First-principles data

With HSE06 on r²SCAN geometries, we obtain for an In atom (bonded to 5 O; to 6 O without the defect; 2.42 Å from the defect) at an O vacancy (charge 0; the missing O was bonded to 4 In; nearest metals In at 1.8 Å, In at 2.2 Å, In at 2.3 Å, In at 2.4 Å and Ga at 3.6 Å) in amorphous In-Ga oxide (In:Ga = 3:1) (remark: such values missed their lab check, which had only other elements; a learned potential made the glass) a quadrupole coupling C_Q of ¹¹⁵In of -253 MHz.
With HSE06 on r²SCAN geometries, we obtain for an In atom (bonded to 5 O; 3.07 Å from the defect) at an O vacancy holding two H (charge +2; as one H on metal and a hydroxyl; the missing O was bonded to 1 In, 1 Ga and 2 Zn; nearest metals Ga at 1.8 Å, Zn at 2.1 Å, In at 2.3 Å, Zn at 2.5 Å and Zn at 3.3 Å) in amorphous InGaZnO4 quenched at 270 K/ps (remark: such values missed their lab check, which had only other elements; a learned potential made the glass) a quadrupole coupling C_Q of ¹¹⁵In of -146 MHz.
Calculations on an In atom (bonded to 5 O; to 6 O without the defect; 2.74 Å from the defect) at interstitial H (charge -1; as a hydroxyl; nearest metals In at 2.6 Å, In at 2.7 Å, In at 2.7 Å, In at 3.2 Å and In at 3.2 Å) in amorphous In2O3 with HSE06 on r²SCAN geometries (remark: such values missed their lab check, which had only other elements; a learned potential made the glass; it may ionize in a larger cell; metals trap two of the electrons, and in HSE06 such forms are almost never as stable as charge +1; includes a lasting rearrangement of the glass) yield a quadrupole coupling C_Q of ¹¹⁵In of -283 MHz.
Calculations on an In atom (bonded to 6 O; 3.97 Å from the defect) at an O vacancy holding two H (charge 0; as two H on metals; the missing O was bonded to 3 In and 1 Zn; nearest metals In at 2.1 Å, In at 2.2 Å, Zn at 2.3 Å, In at 3.1 Å and In at 3.2 Å) in In-Ga-Zn oxide (amorphous, 10:1:1 metal atomic ratio) with DFT-r2SCAN (remark: such values missed their lab check, which had only other elements; a learned potential made the glass) yield a quadrupole coupling C_Q of ¹¹⁵In of 186 MHz and a field-gradient asymmetry η of 0.75.
Calculations on an In atom (bonded to 5 O; to 6 O without the defect; 2.39 Å from the defect) at an O vacancy (charge +2; the missing O was bonded to 4 In; nearest metals In at 2.1 Å, In at 2.2 Å, In at 2.4 Å, In at 2.8 Å and Zn at 3.0 Å) in amorphous In-Zn oxide (In:Zn = 1:2) with HSE06 on r²SCAN geometries (remark: such values missed their lab check, which had only other elements; a learned potential made the glass; includes a lasting rearrangement of the glass) yield a quadrupole coupling C_Q of ¹¹⁵In of -296 MHz.
With HSE06 on r²SCAN geometries, we obtain for an In atom (bonded to 5 O; 3.40 Å from the defect) at interstitial H (charge -1; as H on metal; nearest metals Zn at 1.7 Å, Ga at 1.8 Å, In at 2.6 Å, Ga at 3.2 Å and Zn at 3.2 Å) in amorphous In-Ga-Zn oxide (In:Ga:Zn = 3:1:2) (remark: such values missed their lab check, which had only other elements; a learned potential made the glass; usually not the lowest form at this charge) a quadrupole coupling C_Q of ¹¹⁵In of -311 MHz.
With DFT-r2SCAN, we obtain for an In atom (bonded to 6 O at 2.08 to 2.39 Å) in In-Ga-Zn oxide (amorphous, 5:1:3 metal atomic ratio) (non-defective cell, melt-quench realization 2) (remark: such values missed their lab check, which had only other elements; a learned potential made the glass) a quadrupole coupling C_Q of ¹¹⁵In of -103 MHz and a field-gradient asymmetry η of 0.44.
With LAK on r²SCAN geometries, we obtain for an In atom (bonded to 5 O; to 6 O without the defect; 3.61 Å from the defect) at interstitial H (charge -1; as H on metal; nearest metals Ga at 1.8 Å, In at 2.0 Å, Zn at 2.5 Å, In at 3.1 Å and Ga at 3.2 Å) in In-Ga-Zn oxide (amorphous, 2:1:1 metal atomic ratio) (remark: such values missed their lab check, which had only other elements; a learned potential made the glass; usually not the lowest form at this charge) a quadrupole coupling C_Q of ¹¹⁵In of 114 MHz.